DFT results

- Br8 Ce1 Li1 Sn2 (P2/m): r²SCAN+U field gradient Vzz (Li) 0.085 ×10²¹ V/m², field gradient's asymmetry (Li) 0.08, quadrupole coupling size (Li) 0.082 MHz, highest NQR line (Li) 0.041 MHz, field gradient Vzz (Sn) 4.23 ×10²¹ V/m², field gradient's asymmetry (Sn) 0.90
- Au1 Cu1 Rh1 Sc1 (Pmmm): r2SCAN volume 15.2 Å³ per atom
- CmZnSbO (P4/nmm): r2SCAN mean Bader charge (Cm) 1.95 e, mean Bader charge (Zn) 0.35 e, mean Bader charge (Sb) -0.96 e, mean Bader charge (O) -1.35 e
- Mg2Ag3Au2 (C2/m): r2SCAN absorption of a small sphere in water (400 to 700 nm) 22 μm²/μm³, absorption of a small sphere in water (700 to 1350 nm) 1.7 μm²/μm³